DFT results

| crystal | space group | method | average volume per atom [Å³ per atom] |
|---|---|---|---|
| CdInLiSe₃ | No. 8 | DFT-PBEsol | 26.5 |